[PET-OMat-S (machine-learned potential)] Zr3Si3N8 (space group R-3m): average volume per atom = 11.1 A^3/atom
[WC] FeCoCuPb (space group F-43m): magnetic moment = 1.01 μB/atom
[PBE+D3(BJ)] Cd3S2Se (space group I-4m2): polycrystalline shear modulus in the Voigt-Reuss-Hill approximation = 14.96 GPa, Hill-averaged Young's modulus = 41.21 GPa, elastic tensor component C11 = 82.04 GPa, elastic tensor component C12 = 35.81 GPa, elastic tensor component C13 = 50.41 GPa
[SCAN] CsBiMo2O8 (space group P-3m1): conduction-band effective mass = 1.46 m_0
[PBE] SnPt2Se6, ultrathin sheet, +0.5% in-plane biaxial strain: calculated band-gap energy = 1.12 eV
[GFN1-xTB (tight binding)] PtS2, ultrathin sheet, +4.8% in-plane biaxial strain: strain energy per atom = 39.59 meV per atom, mean in-plane 2D stress (positive = tensile) = 3.293 N/m
[r²SCAN] BaLiAgGeSe4 (space group I-4), +3% uniaxial strain along [001], other dimensions held (remark: doubtful): static dielectric constant ε_0 = 10.5
[PET-OMat-S (machine-learned potential)] ordered PbZnS1.5Se0.5 (space group P3m1): average volume per atom = 27.9 A^3/atom
[r²SCAN] CsSnI3 (space group Pm-3m), cell parameters taken from CsSnBr3: average distance from each atom to its closest neighbor = 3.163 Å, mean distance d_avg of the 2 nearest atoms from the I site = 2.921 Å
[r²SCAN] ordered In0.5Ga0.25Al0.25Sb (space group R3m) (remark: doubtful: it includes the strain energy of another functional's geometry): ΔH_f = -0.22 eV/atom
[PET-OMat-S (machine-learned potential)] Fe6SnGeC2 (space group P4/mmm): ΔH_f = 0.00 eV/atom
[PBEsol] WMoGeSi3 (space group Cm), +3% uniaxial strain along [100]: density of states N(E) averaged over approximately E_F ± 0.2 eV = 0.159 states/eV per atom, strain energy per atom = 16.23 meV per atom, uniaxial stress σ (positive in tension) = 12.18 GPa
[r²SCAN] Ca3AsCl3 (space group Pm-3m): polycrystalline shear modulus in the Voigt-Reuss-Hill approximation = 28.30 GPa, Hill-averaged Young's modulus = 69.23 GPa, elastic tensor component C11 = 98.44 GPa, elastic tensor component C12 = 13.31 GPa, elastic tensor component C44 = 21.41 GPa
[PBE] ordered Mg0.5Cd0.5TiO3 (space group R3), ε_[1-100] = +2.4%, uniaxial: calculated lowest direct bandgap = 3.206 eV
[HSE06@PBE] Cd3ICl5, ultrathin sheet (remark: doubtful): ionization potential (IP) = 7.87 eV
[MACE-MPA-0 (machine-learned potential)] SnZnSSe (space group R3m) (remark: doubtful: it relaxed to a cell whose proportions differ from the given one's by over 8%): polycrystalline shear modulus in the Voigt-Reuss-Hill approximation = 5.92 GPa, Hill-averaged Young's modulus = 16.01 GPa, elastic tensor component C11 = 71.33 GPa, elastic tensor component C12 = 34.80 GPa, elastic tensor component C13 = 4.53 GPa, elastic tensor component C33 = 9.59 GPa
[MEAM (force field)] NiAl7 (space group I4/mmm), (001) in-plane biaxial strain of +1.2%: strain energy per atom = 1.724 meV per atom, average in-plane stress (tensile positive) = 1.500 GPa
[PBE] 21R-SiC, (0001) in-plane biaxial strain of -0.8%: hole effective mass m_h* harmonically averaged over directions = 0.713 m_0, strain energy per atom = 2.517 meV per atom, average in-plane stress (tensile positive) = -4.790 GPa; vs experimental value: unstrained SiC (α, P63mc): hole mass 1 m_e (weighted average)
[PBEsol] ordered Ge0.75Si0.25 (space group R3m): ΔH_f = 0.02 eV/atom
[MS2] cubic Mg2Ge: lowest q = 0 optical phonon frequency ν_opt (minus sign if imaginary) = 217.6 1/cm
[HSE06] YScGaN3 (space group P3m1): calculated lowest direct bandgap = 2.349 eV
[PBE+U] NaV7O12 (space group R-3): magnetic moment = 0.60 μB/atom
[PBEsol] CdZn2O3 (space group Imm2), +3% biaxial strain in (001), no Poisson relaxation (remark: doubtful): strain energy per atom = 17.96 meV per atom
[PET-MAD-S 1.6 (machine-learned potential)] Li2CuBi (space group Fm-3m), under 16 GPa pressure: lowest q = 0 optical phonon frequency ν_opt (minus sign if imaginary) = 91.83 1/cm
[PBEsol] PbSi2C3 (space group P3m1) (remark: without LO-TO splitting): highest-frequency Γ mode without LO–TO splitting = 866 1/cm
[EAM (force field)] PtAgCuAl (space group Pmmm) (remark: doubtful: it relaxed to a cell whose proportions differ from the given one's by over 8%): polycrystalline shear modulus in the Voigt-Reuss-Hill approximation = 52.47 GPa, Hill-averaged Young's modulus = 140.2 GPa, ν (Hill average) = 0.336, polycrystalline longitudinal elastic wave velocity v_l = 4.356 km/s, v_t (polycrystal) = 2.167 km/s, Θ_D (elastic) = 296.1 K
[PBE+D3(BJ)] orthorhombic tridymite (SiO2) (space group C2221): calculated band-gap energy = 5.49 eV; vs experimental value: SiO2 (phase not stated): band gap 9.0 eV (indirect)
[PBE] Ni2InAs (space group Pmn21) (remark: doubtful: it includes the strain energy of another functional's geometry): ΔH_f = -0.16 eV/atom
[GFN1-xTB (tight binding)] AlB5As6 (space group Amm2) (remark: doubtful: it relaxed to a cell whose proportions differ from the given one's by over 8%; without LO-TO splitting): highest-frequency Γ mode without LO–TO splitting = 950 1/cm
[r²SCAN] Yb2SO (space group P4/mmm), -2% biaxial strain in the (001) plane: strain energy per atom = 10.96 meV per atom, average in-plane stress (tensile positive) = -5.231 GPa
[r²SCAN] ordered Ga0.2Al0.8 (space group I4/mmm) (remark: doubtful): density of states N(E) averaged over approximately E_F ± 0.2 eV = 0.370 states/eV per atom
[r²SCAN] SnSrNb2O6 (space group P4/mmm): density of states N(E) averaged over approximately E_F ± 0.2 eV = 0.339 states/eV per atom